Calculated properties

| Crystal | Space group | Theory | Remark | Result | experiment |
|---|---|---|---|---|---|
| Pr2RuFeSi2 | P-4m2 | PBEsol | doubtful | D_calc 7.402 g/cc; average nearest-neighbour interatomic distance 2.568 Å; lattice parameter a 4.079 Å; cell parameter along the c axis 6.674 Å; mean distance between the praseodymium site and the 10 closest atoms 3.069 Å | - |
| SrTiZn6Ge3 | P-6 | PBEsol | - | D_calc 6.555 g/cc; average nearest-neighbour interatomic distance 2.613 Å; lattice parameter a 7.410 Å; cell parameter along the c axis 3.972 Å; mean distance between the titanium site and the 9 closest atoms 2.809 Å | - |
| ordered GaP0.75As0.25 | Pmm2 | LDA | - | D_calc 4.588 g/cc; average nearest-neighbour interatomic distance 2.346 Å; lattice parameter a 3.855 Å; lattice parameter b 7.711 Å; cell parameter along the c axis 5.439 Å; mean distance between the gallium site and the 4 closest atoms 2.359 Å | - |
| CaSnCl4 | P4/nmm | rev-vdW-DF2 | - | D_calc 3.245 g/cc; average nearest-neighbour interatomic distance 2.750 Å; lattice parameter a 5.329 Å; cell parameter along the c axis 10.83 Å; mean distance between the tin site and the 5 closest atoms 2.734 Å | - |
| ordered NbGe0.5Sn0.5 | P-6m2 | PBE | - | D_calc 8.226 g/cc; average nearest-neighbour interatomic distance 2.739 Å; lattice parameter a 3.242 Å; cell parameter along the c axis 8.364 Å; mean distance between the niobium site and the 4 closest atoms 2.739 Å | - |
| BaSrFeH6 | F-43m | PBEsol | - | D_calc 4.350 g/cc; average nearest-neighbour interatomic distance 1.852 Å; lattice parameter a 7.594 Å; mean distance between the strontium site and the 12 closest atoms 2.700 Å | - |
| NiCuIn4 | I422 | PBEsol | - | D_calc 8.702 g/cc; average nearest-neighbour interatomic distance 2.718 Å; lattice parameter a 6.482 Å; cell parameter along the c axis 5.282 Å; mean distance between the nickel site and the 10 closest atoms 2.734 Å | - |
| PbCdSb4O12 | P-31m | PBEsol | - | D_calc 6.740 g/cc; average nearest-neighbour interatomic distance 2.047 Å; lattice parameter a 5.288 Å; cell parameter along the c axis 10.16 Å; mean distance between the cadmium site and the 6 closest atoms 2.328 Å | - |
| ScGaN2 | C2/m | PBE | - | D_calc 5.511 g/cc; average nearest-neighbour interatomic distance 2.155 Å; lattice parameter a 10.33 Å; lattice parameter b 3.120 Å; cell parameter along the c axis 5.401 Å; lattice angle β of the conventional cell 98.89 ° | - |
| disodium sulfide | P63/mmc | PBEsol | - | D_calc 2.155 g/cc; average nearest-neighbour interatomic distance 2.825 Å; lattice parameter a 4.633 Å; mean first-shell distance at the Na site 3.059 Å | Na2S (Fm-3m): density 1.86 g/cm³ (298 K) |
| ordered Sn0.8Ge0.2Se0.2Te0.8 | R3m | PBEsol | - | D_calc 6.475 g/cc; average nearest-neighbour interatomic distance 2.992 Å; lattice parameter a 4.338 Å; cell parameter along the c axis 53.67 Å; mean distance between the tin site and the 6 closest atoms 3.118 Å | - |
| ScHfNi4 | F-43m | PBEsol | - | D_calc 9.581 g/cc; average nearest-neighbour interatomic distance 2.549 Å; lattice parameter a 6.823 Å; mean distance between the nickel site and the 6 closest atoms 2.412 Å | - |